Within r2SCAN meta-GGA, a (10-10)-oriented surface of WRu3 intermetallic (space group #194) is found to have a surface energy γ of 2.7 J/m².